DFT results

When the P21/c monoclinic phase of ZrO2 with Sc dopants on 12.5% of cation sites and Nb co-dopants on 12.5% (no applied stress, one SQS realization with cell contents Zr24Sc4Nb4O64) is calculated with HSE06 (remark: not checked against measurements), the tr(ε∞)/3 is 4.62.

When the reaction InClI2(g) + e⁻ → InClI⁻(g) + I(g) is calculated with CCSD(T)//ωB97X-D3(BJ) (remark: not checked against measurements), the Eth (thermochemical, 0 K) is -0.77 eV.